Computed values

formula; space group; system; theory; remark; result
Sc3UCo6Ge2; P3m1, trigonal; -; DFT-r2SCAN; -; D(E) averaged from about 0.4 eV below to about 0.4 eV above EF 0.977 states/eV per atom
Hf3AlN; Cmcm, orthorhombic; Ru atom occupying a Hf lattice site (RuHf) (15-fold site), substitution level 1/18; AM05; -; D(E) averaged from about 0.4 eV below to about 0.4 eV above EF 0.509 states/eV per atom
ZrTa4; I4/m, tetragonal; -; DFT-r2SCAN; -; D(E) averaged from about 0.4 eV below to about 0.4 eV above EF 1.289 states/eV per atom
Nb2Te; C2/m, monoclinic; -; HISS; -; D(E) averaged from about 0.4 eV below to about 0.4 eV above EF 0.450 states/eV per atom
Y2IrPt3Al4; P-4m2, tetragonal; -; vdW-DF-cx; -; D(E) averaged from about 0.4 eV below to about 0.4 eV above EF 0.548 states/eV per atom
ScHf3Te8; C2/m, monoclinic; neutral antisite Sc on the Hf sublattice (ScHf) (site 1 of 2), supercell size: 24 atoms; MS-PBEl; doubtful: a label or description may not fit the structure that was computed; D(E) averaged from about 0.4 eV below to about 0.4 eV above EF 0.333 states/eV per atom
Mg14NbBi; P-6m2; neutral Mg vacancy (next to 10 Mg and 2 Nb), 48-atom cell; DFT-r2SCAN; -; D(E) averaged from about 0.4 eV below to about 0.4 eV above EF 0.466 states/eV per atom
Mg2La8Ag4ZnCu; P2/m; -; DFT-r2SCAN; -; D(E) averaged from about 0.4 eV below to about 0.4 eV above EF 0.967 states/eV per atom
BaPtAuAsSb; P4/nmm, tetragonal; -; DFT-PBEsol; -; D(E) averaged from about 0.4 eV below to about 0.4 eV above EF 0.330 states/eV per atom
MgHfPt14; P4/mmm; neutral Pt vacancy (site 1 of 5), 32-atom cell; DFT-HSE06; -; D(E) averaged from about 0.4 eV below to about 0.4 eV above EF 0.777 states/eV per atom
Sc2SbBi; P63/mmc; -; HSE03; doubtful; D(E) averaged from about 0.4 eV below to about 0.4 eV above EF 0.156 states/eV per atom
Mn2Fe3Ga3; Pmmm, orthorhombic; neutral Fe monovacancy (VFe) (site 2 of 3), supercell size: 32 atoms; DFT-r2SCAN; -; "D(E) averaged from about 0.4 eV below to about 0.4 eV above EF 0.536 states/eV per atom; near-EF spin polarization -25.74 %; maximum local spin moment 3.428 Bohr magnetons"
Mg3Hf2TaN6; C2/m; neutral O interstitial, 36-atom cell; DFT-r2SCAN; -; D(E) averaged from about 0.4 eV below to about 0.4 eV above EF 0.086 states/eV per atom
Mg3Pd12Al; P4/mmm, tetragonal; neutral Pd monovacancy (VPd) (site 5 of 5), supercell size: 32 atoms; DFT-r2SCAN; -; D(E) averaged from about 0.4 eV below to about 0.4 eV above EF 0.730 states/eV per atom
Sr2Ni2SnSi3; Cm, monoclinic; -; DFT-HSE06; -; "D(E) averaged from about 0.4 eV below to about 0.4 eV above EF 0.318 states/eV per atom; energy relative to the composition-weighted average of SrNiSi2 and SrNiSn2 in their Cmcm forms 23.53 meV atom⁻¹"
Y2Mo2O7; I4_1/amd, tetragonal; C atom occupying an O lattice site (CO) (next to 4 Y), substitution level 1/28; DFT-HSE06; doubtful: the cells may be in different spin or electronic states, so their differences needn't come from the stated change; "D(E) averaged from about 0.4 eV below to about 0.4 eV above EF 0.083 states/eV per atom; near-EF spin polarization 90.91 %"